DFT results

C₂MgNa₂O₆ in R3̄, 7.5 GPa
functional: DFT-PBE
lowest optical phonon at the zone centre (negative if imaginary): 125.0 cm⁻¹
mean electronic relative permittivity: 2.532
long-wavelength refractive index (mean over directions): 1.591
birefringence (extraordinary less ordinary index): -0.166
measured: C2MgNa2O6 (eitelite, R-3) at ambient pressure: refractive index = 1.4502 (at 589 nm, along c)

ordered InGa₀.₅Al₀.₅O₃ in P6̄m2, (0001)-plane biaxial strain: +0.5%
functional: DFT-PBEsol
calculated smallest direct gap: 1.867 eV

LiCoF4 in P21/c, +2% uniaxial strain along [100], other dimensions held
functional: RPBE
remark: not the ground state
net magnetic moment: 0.67 μB per atom

ClHLi₂O in Pnma
functional: DFT-PBE
remark: doubtful
hole mass (harmonic mean over directions): 3.940 m_e